First-principles data

Q: What does r2SCAN+rVV10 give for PdSeS (Cc, monoclinic)?
A: The exfoliation energy (E_exf) is 23.3 meV/Å².

Task: estimate the rev-vdW-DF2 result for KRbO (R-3m, rhombohedral).
Answer: exfoliation energy (E_exf) 6.2 meV/Å²

Q: What does r2SCAN+rVV10 give for Ga2HgTe4 (I-42m, tetragonal)?
A: The exfoliation energy (E_exf) is 20.5 meV/Å².

Q: What does r2SCAN give for AlOCl (Pmmn, orthorhombic)?
A: The exfoliation energy (E_exf) is 3.1 meV/Å².